According to r2SCAN, Y2MgCo5Ni4 (Cm) has a volume of 14 Å³/atom.
At the r2SCAN level, Ti5FeSb3 (P63/mcm) shows a volume of 18 Å³/atom.